DFT results

Within GGA-PBE, a (10-10)-oriented slab of ZnSe (zinc selenide) (about 10 Å thick, with oxygen in place of the outermost selenium) is found to have an ionisation energy of 5.47 eV.
Within PBE0@PBE, a (001)-oriented slab of SrS (strontium sulfide) (about 12 Å thick, with barium in place of the outermost strontium) is found to have an ionisation energy of 4.87 eV.